First-principles data

Task: estimate the PBEsol+SOC result for Ni4O9P2 in Pnma.
Answer: magnetic moment per atom 0.51 μB/atom

Q: What does DFT (LDA) give for Ag2CdSnSe3Te in Cm?
A: The E_f is -0.17 eV/atom.

Task: estimate the DFT-PBEsol result for Ag2CdS2Se2Sn in P1.
Answer: atomic volume 25.3 Å³/atom

Q: What does PET-OMat-S (machine-learned potential) give for Ru9Ni in P-6m2?
A: The C44 is 135.8 GPa, the Poisson's ratio from the Hill-averaged bulk and shear moduli is 0.262, the vL (polycrystal) is 6.441 km/s, the transverse wave speed cT in a polycrystalline solid is 3.656 km/s and the Debye temperature from elastic constants is 507.8 K.